Simulation summary

## monoclinic HfO2 (space group P21/c), H–Ca defect pair (H_{i}–Ca_{Hf}), net magnetization 1 μB (q = +2), 0 μB (q = +1)
DD-r²SCAN results
remark: the same atoms are lower as another defect; from an extrapolated curve; such values missed their lab check
relaxation energy (charge +2, from the geometry of charge +1): 1.23 eV
Huang Rhys factor (charge +2, from the geometry of charge +1): 40

## wurtzite AlN, P substituting for Al (PAl), net magnetization 0 μB (q = +2), 1 μB (q = +1)
HSE06 results
remark: one charge is never the lowest (negative U); such values missed their lab check
relaxation energy (charge +2, from the geometry of charge +1): 1.93 eV
Huang Rhys factor (charge +2, from the geometry of charge +1): 29
effective phonon energy (charge +2, along the +2/+1 configuration coordinate): 64 meV
effective phonon energy (charge +1, along the +2/+1 configuration coordinate): 58 meV
emission width at 0 K (hole capture at charge +1): 0.85 eV